First-principles data

Task: estimate the r²SCAN+rVV10 result for a surface Ta atom (bonded to H and 10 Ta; level with the adsorbate-free surface's top heavy atom; one of 3 alike) beside reacted GeH4 (split into GeH (on Ta) and 3 × H (on Ta)) on bare Ta(110) (coverage 0.81 per nm²) (remark: other products may be lower).
Answer: internuclear distance of the tantalum-hydrogen bond 2.01 angstrom, min. Ta-Ta bond distance 2.77 angstrom and longest Ta–Ta bond 3.32 angstrom